First-principles data

1. LiZnSH (R-3m): PET-MAD-S 1.6 (machine-learned potential) lowest optical phonon at the zone centre (negative if imaginary) 64.33 cm⁻¹
2. tetragonal ordered Cd₀.₈Hg₀.₂O (I4/m, No. 87): DFT (r2SCAN) lowest optical phonon at the zone centre (negative if imaginary) 84.04 cm⁻¹
3. cubic ordered Mg₀.₂₅Cd₀.₇₅O (P4̄3m, No. 215), +1.5% uniaxial strain along [110], other dimensions held: hybrid DFT (HSE06) lowest optical phonon at the zone centre (negative if imaginary) 88.05 cm⁻¹
4. trigonal LiTlRuH₆ (P312, No. 149): DFT-PBEsol lowest optical phonon at the zone centre (negative if imaginary) 84.13 cm⁻¹